First-principles data

DFT-PBEsol gives a two-dimensional crystal of Al₂SeS (on the lattice of Ga2SeS) a lowest optical-branch frequency at the BZ center (negative for an imaginary mode) of 69.32 cm⁻¹.
DFT-PBEsol gives SnGe₂Se₃ [#139] a lowest optical-branch frequency at the BZ center (negative for an imaginary mode) of -76.45 cm⁻¹.